Calculated properties

Compound	System	Functional	Remark	Result
reaction Al(CH3)2(Cp)* → Al(CH3)2* + (Cp)* on Al-terminated Ni2Al3(10-11)	-	r2SCAN+rVV10//rev-vdW-DF2	the same calculation in rev-vdW-DF2 missed its lab check; an adsorbate's ring lies on the surface, and has nearly left its metal	transition-state energy relative to the adsorbed reactant 0.11 eV
the reaction C6H6* → cyclo[CCHCHCHCHCH]* + H* on Si-terminated Mo5Si3(110)	-	rev-vdW-DF2	this method missed its lab check	transition-state energy relative to the adsorbed reactant 0.69 eV; ETS − E(gas-phase reactant) 0.15 eV
reaction Ru(CH3)Cp(CO)2* → Ru(CH3)(CO)2* + (Cp)* on Ru(0001) precovered with 7.5 NH per nm²	in-plane cell area 1.59 nm²	r2SCAN+rVV10//rev-vdW-DF2	the same calculation in rev-vdW-DF2 missed its lab check on clean surfaces' barriers; the layer has a lower arrangement that the search missed; DFT didn't follow the whole path; an earlier saddle may be higher	transition-state energy relative to the adsorbed reactant 1.83 eV; ETS − E(gas-phase reactant) -0.95 eV
surface step Ir(acac)(CO)2* → Ir(acac)(CO)* + CO* on Zn-precovered Ir(111) (15.5 Zn/nm²)	1.61 nm² cell, acac: acetylacetonate	r2SCAN+rVV10//rev-vdW-DF2	the same calculation in rev-vdW-DF2 missed its lab check on clean surfaces' barriers	transition-state energy relative to the adsorbed reactant 1.04 eV; ETS − E(gas-phase reactant) -0.10 eV
the reaction cyclo[CH(O)CHCH2CH2CHCH]* → cyclo[CH(O)CHCHCH2CHCH]* + H* on Rh(100)	-	RPBE//rev-vdW-DF2	-	transition-state energy relative to the adsorbed reactant 0.25 eV
the reaction SiH2Cl2* → SiHCl2* + H* on Si-terminated tetragonal WSi2(112) precovered with 4.8 CH3 per nm²	1.24 nm² cell	optB88-vdW//rev-vdW-DF2	the same calculation in rev-vdW-DF2 missed its lab check on clean surfaces' barriers; the surface itself rearranges; the saddle is mainly another motion than the bond's breaking	transition-state energy relative to the adsorbed reactant 0.95 eV; ETS − E(gas-phase reactant) 0.59 eV; change in transition-state energy from the clean surface, with both energies relative to the gas 0.72 eV
elementary step CH3CH2CH3* + * → CH3CHCH3* + H* on NiAl(100) with Al termination	-	r2SCAN+rVV10//rev-vdW-DF2	the same calculation in rev-vdW-DF2 missed its lab check	transition-state energy relative to the adsorbed reactant 0.92 eV; ETS − E(gas-phase reactant) 0.65 eV
ligand-loss step in which adsorbed Cu(CH3NC(CH3)NCH2) sheds its CH3NC(CH3)NCH2 ligand, which stays adsorbed, leaving Cu*, on η2-CuAl(001) terminated by both Al and Cu (axes b < c < a)	-	r2SCAN+rVV10//rev-vdW-DF2	the same calculation in rev-vdW-DF2 missed its lab check	transition-state energy relative to the adsorbed reactant 0.92 eV
reaction WH2Cp2* → WH2(cyclo[CCHCHCHCH])(Cp)* + H* on W(110)	-	RPBE//rev-vdW-DF2	an adsorbate's ring lies on the surface, and has nearly left its metal; it probably has a faster way to split	transition-state energy relative to the adsorbed reactant 0.80 eV
reaction NiCp(NO)* → Ni(cyclo[CCHCHCHCH])(NO)* + H* on Ni/Si-terminated NiSi(111) precovered with 2.6 N(CH3)2 per nm²	in-plane cell area 1.16 nm²	RPBE//rev-vdW-DF2	the layer rearranges into a higher form than its reference, and a lower one may exist; an adsorbed state may be short-lived; a lower path may have been missed; the reactant is unbound in this method, so this means little	transition-state energy relative to the adsorbed reactant 1.72 eV
transfer of a N(CH3)2 ligand from adsorbed Mo((CH3)3CN)2(N(CH3)2)2 to the Mo(321) surface, giving Mo((CH3)3CN)2(N(CH3)2)* + N(CH3)2*, with 7.8 O atoms per nm² already adsorbed	in-plane cell area 1.67 nm²	RPBE//rev-vdW-DF2	the layer rearranges into a higher form than its reference, and a lower one may exist; it may split as it lands; the reactant is unbound in this method, so this means little	transition-state energy relative to the adsorbed reactant 0.54 eV
reaction Ru(chd)(CO)3* → Ru(chd)(CO)2* + CO* on Al-terminated RuAl(100) precovered with 1.9 CH3CH(CH2)CH3 per nm²	1.61 nm² cell, chd: 1,3-cyclohexadiene	r2SCAN+rVV10//rev-vdW-DF2	the same calculation in rev-vdW-DF2 missed its lab check on clean surfaces' barriers; DFT didn't follow the whole path	transition-state energy relative to the adsorbed reactant 0.34 eV; change in transition-state energy from the clean surface, with both energies relative to the gas -0.19 eV
Si3H8* → SiH3SiH2* + SiH3* on silicon-terminated C54-TiSi2(111) with 15.4 preadsorbed F/nm²	in-plane cell area 1.36 nm²	rev-vdW-DF2	this method missed its lab check on clean surfaces' barriers; the surface itself rearranges; the layer rearranges into a lower form than its reference; an adsorbed state may be short-lived; it may split as it lands; the layer has a lower arrangement that the search missed; counts from the reactant's rearranged layer; the top may be too high, as its layer is in a higher form than the reactant's; may include a further rebuilding of the surface; only an estimate, as no saddle converged	transition-state energy relative to the adsorbed reactant 2.79 eV
CH2OH* dissociation into CH2* and OH* on the Co/Si-terminated CoSi2(110) surface	-	optB88-vdW//rev-vdW-DF2	the same calculation in rev-vdW-DF2 missed its lab check	transition-state energy relative to the adsorbed reactant 0.39 eV
the reaction Ni(acac)* → Ni(CH3C(O)CHC(CH2)O)* + H* on Si-terminated NiSi2(111)	acac: acetylacetonate	r2SCAN+rVV10//rev-vdW-DF2	the same calculation in rev-vdW-DF2 missed its lab check; the barrier may be too low, as DFT didn't follow the whole path	transition-state energy relative to the adsorbed reactant 0.67 eV
the reaction Si3H8* → SiH3SiH2* + SiH3* on Co/Si-terminated CoSi(100) precovered with 13.7 Si per nm²	1.17 nm² cell	optB88-vdW//rev-vdW-DF2	the same calculation in rev-vdW-DF2 missed its lab check on clean surfaces' barriers	transition-state energy relative to the adsorbed reactant 1.11 eV; reverse activation barrier from the separately adsorbed products 2.36 eV; ETS − E(gas-phase reactant) 0.42 eV
SiHCl3(ads) → SiCl3(ads) + H(ads) on Si-terminated PtSi(011), axes b < a < c, at an Pt precoverage of 17.7 nm⁻²	in-plane cell area 1.58 nm²	rev-vdW-DF2	this method missed its lab check on clean surfaces' barriers; an adsorbed state may be short-lived; it may split as it lands; the saddle is mainly another motion than the bond's breaking	transition-state energy relative to the adsorbed reactant 0.02 eV
the reaction NiCl2* → NiCl* + Cl* on Ni-terminated δ-Ni2Si(100) (axes b < a < c) precovered with 13.4 Si per nm²	1.05 nm² cell	RPBE//rev-vdW-DF2	the surface itself rearranges; it may split as it lands; the saddle is mainly another motion than the bond's breaking	transition-state energy relative to the adsorbed reactant 0.22 eV
decomposition of SiH3CH3* to SiH2CH3* + H* over silicon-terminated TaSi2(10-12) with preadsorbed bromine (7.9 atoms/nm²)	in-plane cell area 1.53 nm²	rev-vdW-DF2	this method missed its lab check on clean surfaces' barriers; the surface itself rearranges; an adsorbed state may be short-lived; the layer has a lower arrangement that the search missed; the layer rearranges into a higher form than its reference, and a lower one may exist; may include a further rebuilding of the surface; only an estimate, as no saddle converged	transition-state energy relative to the adsorbed reactant 1.26 eV
elementary step PF2O* + * → PFO* + F* on Pt(111)	-	r2SCAN+rVV10//rev-vdW-DF2	the same calculation in rev-vdW-DF2 missed its lab check	transition-state energy relative to the adsorbed reactant 1.64 eV
reaction AlI3* → AlI2* + I* on Al-terminated θ-CuAl2(001) precovered with 1.1 iPr-amd per nm²	1.83 nm² cell, iPr-amd: N,N'-diisopropylacetamidinate	rev-vdW-DF2	this method missed its lab check on clean surfaces' barriers; the surface itself rearranges; the layer rearranges into a higher form than its reference, and a lower one may exist	transition-state energy relative to the adsorbed reactant 0.24 eV; ETS − E(gas-phase reactant) -2.17 eV
CH3F* → CH3* + F* step on Al-terminated D0₂₃-ZrAl3(110)	-	rev-vdW-DF2	this method missed its lab check	transition-state energy relative to the adsorbed reactant 0.47 eV; ETS − E(gas-phase reactant) 0.18 eV
Mo(HBr)(NH2)Br* dissociation to Mo(NH2)Br* + HBr* on β-Mo2N(001) (Mo/N termination)	-	r2SCAN+rVV10//rev-vdW-DF2	the same calculation in rev-vdW-DF2 missed its lab check	transition-state energy relative to the adsorbed reactant 0.15 eV
dissociation of adsorbed HN(CH3)2 to adsorbed N(CH3)2 and H on Sc/Si-terminated ScSi(010) (unit cell with c < a < b)	-	r2SCAN+rVV10//rev-vdW-DF2	the same calculation in rev-vdW-DF2 missed its lab check	transition-state energy relative to the adsorbed reactant 0.97 eV; ETS − E(gas-phase reactant) -0.26 eV
reaction Hf(CH3O)(MeCp)2(CH3)* → Hf(MeCp)2(CH3)* + CH3O* on Hf/N-terminated HfN(100)	-	r2SCAN+rVV10//rev-vdW-DF2	the same calculation in rev-vdW-DF2 missed its lab check	transition-state energy relative to the adsorbed reactant 1.01 eV; ETS − E(gas-phase reactant) -1.83 eV